First-principles data

FrScO$_{2}$ [I-42d] | HSE06 | C$_{13}$: 39.67 GPa | C$_{33}$: 58.49 GPa | C$_{44}$: 9.81 GPa | Poisson's ratio (Voigt–Reuss–Hill average): 0.364 | longitudinal wave velocity of the polycrystalline aggregate: 3.438 km/s | transverse elastic wave velocity in the polycrystal: 1.589 km/s